DFT results

HSE06@PBE predicts that a (11-20)-oriented ordered ZnS0.5Te0.5 surface (#160) (4.1 Å film) has an electron affinity (EA) of 2.90 eV. AM05 gives a (001) thin film of zirconium orthogermanate (about 10 Å thick) an electron affinity (EA) of 3.52 eV. PBEsol predicts that a (010)-oriented α-PbO2-type germanium(IV) oxide surface (#60) (13.5 Å film) has an electron affinity (EA) of 6.50 eV. PBE gives the (100) surface plane of indium gallium antimonide InGa2Sb3 (#44) (6.6 Å film) an electron affinity (EA) of 4.35 eV. PBE predicts that a (11-20)-oriented HgZn2SeTe2 surface (#156) (4.3 Å film) has an electron affinity (EA) of 2.98 eV. PBE predicts that the (110) surface of zinc-blende BP (F-43m) (6.4 Å film) has an electron affinity (EA) of 5.12 eV. PBE+D3(BJ) gives the (010) surface plane of gallium aluminum arsenide Ga2AlAs3 (#44) (12.1 Å film) an electron affinity (EA) of 4.16 eV. WC predicts that the (11-20) surface of Ge3SSeTe (P3m1) (7.9 Å film) has an electron affinity (EA) of 3.96 eV.